Computed values

| formula | symmetry | system | method | remark | calculated band gap [eV] | measured |
|---|---|---|---|---|---|---|
| BiCl2I | P2_1/m, monoclinic | - | DFT-HSE06 | - | 2.47 | - |
| B4HfMg2 | R-3m, rhombohedral | - | DFT-r2SCAN | - | 0.00 | - |
| AgTe2Y | P3m1, trigonal | - | r2SCAN+rVV10 | - | 1.34 | - |
| RhBO3 | R-3c | - | DFT-HSE06 | - | 3.14 | - |
| alpha-HO2Sc | Pnma, orthorhombic | - | DFT-HSE06 | - | 6.54 | - |
| As2SnSr | P2/m, monoclinic | - | DFT-HSE06 | - | 0.00 | - |
| Rb3BiBr6 | R-3 | - | r2SCAN+rVV10 | - | 3.92 | - |
| ThTeF2 | P21/m | - | DFT-HSE06 | - | 2.40 | - |
| KP3Zn4 | R-3m, rhombohedral | - | r2SCAN+rVV10 | - | 0.68 | - |
| Cl2InO2Tl | P2/c, monoclinic | - | DFT-HSE06 | - | 2.68 | - |
| Cs2S | Pnma, orthorhombic | - | DFT-HSE06 | - | 3.26 | - |
| Cs2S4Zn3 | C222, orthorhombic | - | r2SCAN+rVV10 | - | 3.02 | - |
| F6K2Pt | Pnnm, orthorhombic | - | r2SCAN+rVV10 | - | 3.18 | - |
| Ca3Na2Pb3Pd8 | Pm-3m, cubic | - | r2SCAN+rVV10 | - | 0.00 | - |
| BrH3O | R3m, rhombohedral | - | evGW0 | - | 7.84 | - |
| AlBa2O6Sb | Fm-3m, cubic | - | DFT-r2SCAN | - | 2.25 | - |
| ordered HfNI0.5Cl0.5 | P2_1/m, monoclinic | - | DD-r2SCANH with spin-orbit coupling | - | 2.73 | - |
| 2H-PbI2 | P-3m1 | start: r²SCAN | GW (G₀W₀@r2SCAN) | - | 3.46 | band gap 2.53 eV (low temperature, exciton energy plus binding energy, exciton spectroscopy) |
| HfP2S6 | R3, rhombohedral | - | DFT-HSE06 | - | 2.84 | - |
| ZrAs2O7 | C2/c | - | DFT-r2SCAN | - | 4.41 | - |
| BaDy2NiO5 | Immm | - | DFT-HSE06 | 4f levels left out | 3.59 | - |
| Bi2ScReO8 | P-1 | - | DFT-r2SCAN | - | 3.33 | - |
| CaEu2Pt2 | P-3m1, trigonal | - | DFT-PBE | - | 0.00 | - |
| titanite-type CaSi2O5 | C2/c | - | evGW0 | - | 8.71 | - |
| BeI4Sn | Cm, monoclinic | - | HSE06+D3 | - | 2.58 | - |
| Cl4Cs2Sn | I4/mmm, tetragonal | - | DFT-HSE06 | - | 1.97 | - |
| Hf2N2Po | P-3m1, trigonal | - | DFT-HSE06 | - | 0.00 | - |
| CaF6SrZn | Cmc2_1, orthorhombic | - | DFT (LDA) | - | 4.55 | - |
| Nd4O12Ti3 | R-3, rhombohedral | - | DFT-r2SCAN | 4f levels left out | 3.43 | - |
| AgAlS2 | P3m1, trigonal | - | DFT-r2SCAN | - | 2.32 | AgAlS2 (chalcopyrite, I-42d): band gap 3.13 eV |
| ClO4Sb2Y | P4/mmm, tetragonal | - | DFT-HSE06 | - | 1.69 | - |
| O3Rb2Sn2 | Pmn2_1, orthorhombic | - | DFT-HSE06 | - | 3.34 | - |